Ca<sub>3</sub>Cu<sub>2</sub>Ge<sub>2</sub>P<sub>4</sub> [No. 164]; r2SCAN+rVV10; K<sub>0</sub> 57 GPa